Simulation summary

When a (211)-oriented surface of IrAl in #221 is calculated with optB88-vdW//rev-vdW-DF2 (remark: not checked against measurements), the surface energy is 2.16 J/m2.
When a free-standing (0001) film of 8 cation layers cut from α (corundum, R-3c) Al2O3 (indexed on a 4.8 × 4.8 × 13.0 Å cell, with 3 H2O taken up on each face per 20 Å² cell) is calculated with one-shot HSE06 on r²SCAN+rVV10 orbitals and geometries (remark: the same calculation in r2SCAN+rVV10 missed its lab check), the surface energy (mean of both faces, relative to the crystal and free H2O at 0 K) is -0.18 J/m2 and the energy change from the bare film (per H2O taken up, negative if favorable) is -0.784 eV.
We ran one-shot HSE06 on r²SCAN+rVV10 orbitals and geometries on an m-HfO2 (111) slab in vacuum (P21/c, 8 cation layers) (pristine surface) (remark: not checked against measurements) and found that its surface energy (mean of both faces) is 1.35 J/m2 and its energy relative to the bulk monoclinic (P21/c) phase is 256.0 meV per cation.
We ran one-shot HSE06 on r²SCAN+rVV10 orbitals and geometries on an m-Hf0.5Zr0.5O2 (010) slab in vacuum (P21/c, 6 cation layers) (alternating Hf and Zr planes, 2 HF adsorbed per 27 Å² cell on each surface) (remark: not checked against measurements) and found that its surface energy (mean of both faces, relative to the crystal and free HF at 0 K) is -0.83 J/m2, its energy relative to the bulk monoclinic (P21/c) phase and free HF at 0 K is -230.3 meV per cation and its energy change from the bare film (per HF taken up, negative if favorable) is -1.815 eV.
When a (110)-oriented surface of TiSi2 in #70 (outer planes as cut: Si2/Ti2/Si2/Si2 at depths of 0.0/0.7/1.4/2.1 Å, axes: 4.8 × 8.3 × 8.5 Å) is calculated with rev-vdW-DF2 (remark: not checked against measurements), the surface energy is 2.40 J/m2.
We ran LDA on r²SCAN+rVV10 geometries on an m-ZrO2 (-111) slab in vacuum (P21/c, 5 cation layers) (with 3 adsorbed HCl per face in a 44 Å² surface unit cell) (remark: not checked against measurements) and found that its surface energy (mean of both faces, relative to the crystal and free HCl at 0 K) is -0.56 J/m2, its energy relative to the bulk monoclinic (P21/c) phase and free HCl at 0 K is -154.2 meV per cation and its energy change from the bare film (per HCl taken up, negative if favorable) is -1.709 eV.
We ran optB88-vdW//rev-vdW-DF2 on the (11-21) surface of NbSi2 in P6422 (outer planes as cut: NbSi/Si/Si/NbSi at depths of 0.0/0.1/1.5/1.6 Å) (remark: not checked against measurements) and found that its surface energy is 2.47 J/m2.
We ran RPBE//rev-vdW-DF2 on the (210) surface of RhAl in Pm-3m (outer planes as cut: Al/Rh/Al/Rh at depths of 0.0/0.7/1.3/2.0 Å) (remark: not checked against measurements) and found that its surface energy (at mid-range chemical potentials) is 1.87 J/m2.
We ran PBEsol on the (5 4 -3) surface of MoSi2 (C11b structure, unreconstructed, vicinal to (110)) (remark: not checked against measurements) and found that its surface energy is 2.61 J/m2.
When the crystal surface cut parallel to the (3 -1 1) plane of NiAl in #221 (unreconstructed, vicinal to Al-ended (100), lowest-energy edge termination in PBEsol at midway chemical potentials, whose least coordinated atom is Al with 7 neighbours, with 1 fewer Al atom per period than the crystal and its terraces would have) is calculated with LDA on rescaled PBEsol geometries (remark: not checked against measurements), the surface energy (chemical potentials midway between the pure elements' limits) is 2.31 J/m2.
When a free-standing (110) film of 3 cation layers cut from α-PbO2-type (Pbcn) GeO2 (indexed on a 4.3 × 5.3 × 4.8 Å cell, bare) is calculated with r²SCAN+rVV10 (remark: not checked against measurements), the surface energy (mean of both faces) is 1.69 J/m2, the energy relative to the bulk rutile (P42/mnm) phase is 673.6 meV per cation, the energy of the crystal that it was cut from relative to the bulk rutile (P42/mnm) phase is 99.7 meV per cation and the magnitude of the difference between its faces' vacuum levels is 0.00 eV.
We ran LDA on r²SCAN+rVV10 geometries on free-standing TiO2 in the rutile structure (P42/mnm, (110) slab, thickness = 4 cation layers) (2×1 cell, with 1 × (O replaced by 2 F) on each face per 38 Å² cell) (remark: not checked against measurements) and found that its surface energy (mean of both faces, relative to the crystal and free HF and H2O at 0 K) is 0.10 J/m2, its energy change from the bare film (per O replaced by 2 F, taking up HF and giving off H2O, negative if favorable) is -1.593 eV and its magnitude of the difference between its faces' vacuum levels is 0.00 eV.
When a free-standing (01-11) film of 2 cation layers cut from hexagonal (P-3m1) La2O3 (indexing cell: 3.9 × 3.9 × 6.1 Å, adsorbates: none) is calculated with r²SCAN+rVV10 (remark: not checked against measurements), the surface energy (mean of both faces) is 0.89 J/m2, the energy relative to the bulk hexagonal (P-3m1) phase is 761.9 meV per cation and the magnitude of the difference between its faces' vacuum levels is 0.00 eV.
When the crystal surface cut parallel to the (9 9 -2) plane of Ta in #229 (miscut from (110), without reconstruction) is calculated with r²SCAN+rVV10 on rescaled PBEsol geometries (remark: not checked against measurements), the surface energy is 2.99 J/m2.
We ran r²SCAN on r²SCAN+rVV10 geometries on a free-standing wurtzite (P6_3mc) GaN(11-20) slab with 7 cation layers (pristine surface) (remark: not checked against measurements) and found that its surface energy (mean of both faces) is 1.97 J/m2, its energy relative to the bulk wurtzite (P63mc) phase is 501.3 meV per cation and its magnitude of the difference between its faces' vacuum levels is 0.00 eV.
We ran r²SCAN+rVV10 on a free-standing (110) film of 7 cation layers cut from zinc blende (F-43m) ZnO (indexing cell: 4.5 × 4.5 × 4.5 Å, adsorbates: none) (remark: not checked against measurements) and found that its surface energy (mean of both faces) is 1.34 J/m2, its energy relative to the bulk wurtzite (P63mc) phase is 366.3 meV per cation, its energy of the crystal that it was cut from relative to the bulk wurtzite (P63mc) phase is 17.1 meV per cation and its magnitude of the difference between its faces' vacuum levels is 0.00 eV.
We ran RPBE//rev-vdW-DF2 on the (10-11) surface of Pd2Si in P-62m (outer planes as cut: PdSi/Si/Pd/Pd at depths of 0.0/0.5/0.7/1.2 Å) (remark: not checked against measurements) and found that its surface energy (at mid-range chemical potentials) is 1.27 J/m2.
We ran one-shot HSE06 on r²SCAN+rVV10 orbitals and geometries on a free-standing β-Ga2O3 (001) slab (C2/m phase) with 6 cation layers (Miller indices referred to a 12.2 × 3.0 × 5.8 Å cell, 2×1 surface cell, 5 H2O adsorbed per 37 Å² cell on each surface) (remark: the same calculation in r2SCAN+rVV10 missed its lab check) and found that its surface energy (mean of both faces, relative to the crystal and free H2O at 0 K) is -0.88 J/m2 and its energy change from the bare film (per H2O taken up, negative if favorable) is -1.080 eV.
We ran r²SCAN+rVV10//rev-vdW-DF2 on the (110) surface of VAl3 in I4/mmm (outer planes as cut: Al2/AlV/Al2/AlV at depths of 0.0/1.3/2.7/4.0 Å, axes: 3.8 × 3.8 × 8.3 Å) (remark: not checked against measurements) and found that its surface energy (at mid-range chemical potentials) is 1.68 J/m2.
When a (10-10)-oriented surface of TaSi2 in #181 (outer planes as cut: Ta2/Si/Si2/Ta at depths of 0.0/0.8/1.4/2.1 Å) is calculated with optB88-vdW//rev-vdW-DF2 (remark: not checked against measurements), the surface energy (at mid-range chemical potentials) is 3.10 J/m2.
We ran r²SCAN on r²SCAN+rVV10 geometries on the 8-cation-layer free-standing (100) slab of NaCl-type MgO (Fm-3m) (under +2% biaxial strain, clean surfaces) (remark: not checked against measurements) and found that its surface energy (mean of both faces, relative to the equally strained crystal) is 1.19 J/m2, its energy relative to the bulk rock salt (Fm-3m) phase without strain is 182 meV per cation, its energy of the equally strained crystal that it was cut from relative to the bulk rock salt (Fm-3m) phase without strain is 12.3 meV per cation and its magnitude of the difference between its faces' vacuum levels is 0.00 eV.
When a (110)-oriented surface of CuAl in #12 (outer planes as cut: Cu/Al/Al/Al at depths of 0.0/0.5/0.9/1.4 Å, axes: 12.1 × 4.1 × 6.9 Å) is calculated with RPBE//rev-vdW-DF2 (remark: not checked against measurements), the surface energy (at mid-range chemical potentials) is 1.41 J/m2.
We ran RPBE//rev-vdW-DF2 on a (213)-oriented surface of Al3Ti in #139 (outer planes as cut: Al/Al/Ti/Al at depths of 0.0/0.4/0.7/1.1 Å, axes: 3.8 × 3.8 × 8.6 Å) (remark: not checked against measurements) and found that its surface energy (at mid-range chemical potentials) is 1.48 J/m2.
When free-standing SnO2 in the rutile structure (P42/mnm, (110) slab, thickness = 4 cation layers) (2×1 cell, with 2 × (O replaced by 2 F) on each face per 43 Å² cell) is calculated with r²SCAN+rVV10 (remark: not checked against measurements), the surface energy (mean of both faces, relative to the crystal and free HF and H2O at 0 K) is 0.05 J/m2, the energy relative to the bulk rutile (P42/mnm) phase and free HF and H2O at 0 K is 18.0 meV per cation, the energy change from the bare film (per O replaced by 2 F, taking up HF and giving off H2O, negative if favorable) is -1.961 eV, the magnitude of the difference between its faces' vacuum levels is 0.00 eV and the change in ionisation energy from the bare film (from the bulk band edge, mean of both faces) is 1.56 eV.